Computed values

Formula & Case & Theory & Remark & Result \\
\hline
Si0.5Ge0.5(100)-(2×1), with one Cl on each dimer atom & etch step (*Ge)(*GeCl)(*Si)SiCl + Cl2(g) → (*Ge)(*Si)SiCl2 + *GeCl2 (Cl2 breaking the Si-Ge dimer bond), 1.22 nm² cell & HSE06-D3(BJ)//r2SCAN+rVV10 with a ωB97M-V cluster correction & not checked against measurements; one random arrangement of the alloy & adsorption energy of the reactant in the initial state, negative when bound -0.19 eV; reaction energy from the separated reactants to the product -1.80 eV \\
Si(111) with a single hydrogen atom chemisorbed on each first-layer silicon atom & etch step (*Si)GeH3 + H2O(g) → *SiH + GeH3(OH)(g) (H2O breaking the last Ge-Si back bond), cell area 1.15 nm² & HSE06-D3(BJ)//r2SCAN+rVV10 & not checked against measurements & energy of adsorption before reaction (negative = favourable) -0.12 eV; ΔE (separated reactants → separated products) 0.58 eV; reaction energy ΔE$_r$ (free reactants to adsorbed products, desorption excluded) 0.32 eV; desorption energy E$_{des}$ of the volatile product 0.26 eV \\